| formula | symmetry | system | functional | remark | defect formation enthalpy ΔHf [eV] |
|---|---|---|---|---|---|
| NaSrRu2O6 | Pmc21 | neutral Sr-on-Na antisite (SrNa), 40-atom simulation cell, with respect to the elemental phases | DFT-HSE06 | doubtful: it includes the strain energy of another functional's geometry | -3.4 |
| Ba4CaSn3O12 | Im-3m | neutral C interstitial (C_i), 40-atom simulation cell, with respect to the elemental phases | OFR2 | doubtful: it includes the strain energy of another functional's geometry | -4.3 |
| LiSb3O8 | P21/c | neutral Li vacancy (VLi), 48-atom simulation cell, with respect to the elemental phases | DFT-PBEsol | - | 5.9 |
| ordered NbAs0.25P0.75 | Pm | neutral P vacancy (VP) (site 3 of 6), 32-atom simulation cell, with respect to the elemental phases | DFT-r2SCAN | - | 4.4 |
| Y2PTe | R-3m | neutral Te vacancy (VTe), 28-atom simulation cell, with respect to the elemental phases | r2SCAN+SOC | doubtful: it includes the strain energy of another functional's geometry | 3.9 |
| MnIr2Co | P4/mmm | neutral N interstitial (N_i), 32-atom simulation cell, with respect to the elemental phases | DFT-r2SCAN | - | 1.0 |
| HfTa2MoC4 | I-4m2 | neutral Hf vacancy, 32-atom cell, from the pure elements | DFT-HSE06 | doubtful: it includes the strain energy of another functional's geometry | 4.9 |
| Nb3AlC2N2 | P3m1 | neutral C vacancy (VC) (site 1 of 2), 32-atom simulation cell, with respect to the elemental phases | DFT-HSE06 | doubtful: it includes the strain energy of another functional's geometry | 0.5 |